r2SCAN predicts that YRh2In (Fm-3m) has a bulk modulus of 142 GPa.
r2SCAN predicts that LiSrYMg3N4 (C2/m) has a bulk modulus of 115 GPa.
r2SCAN gives CsCl-type LaZn a bulk modulus of 50 GPa.
r2SCAN predicts that HfFeCo2 (P4/mmm) has a bulk modulus of 167 GPa.
r2SCAN gives ScInAl2O6 (R3) a bulk modulus of 193 GPa.
r2SCAN+rVV10 predicts that Ca3CdO4 (P4/mmm) has a bulk modulus of 127 GPa.
r2SCAN+rVV10 gives Mg8Te7S (P-43m) a bulk modulus of 41 GPa.
r2SCAN predicts that Y4N2Te3 (C2/m) has a bulk modulus of 48 GPa.